Compound & Space group & Functional & Result \\
\hline
AgLaSb$_{2}$O$_{5}$ & Pca2$_{1}$ & r2SCAN+rVV10 & mean atomic volume 14.5 Å³ per atom \\
Cu$_{2}$Ni$_{2}$Co & P4/nmm & DFT-r2SCAN & density 9.26 g/cm³; energy above the convex hull of competing phases 19 meV per atom; cohesive energy per atom 4.35 eV/atom; electronic density of states at the Fermi level N(E$_{F}$) 0.66 per eV per atom \\
InGeRuO$_{6}$ & P312 & DFT-r2SCAN & net spin moment 0.00 μ_B/atom \\
NiMg$_{2}$P$_{2}$ & Pmc2$_{1}$ & r2SCAN+rVV10 & net spin moment 0.00 μ_B/atom \\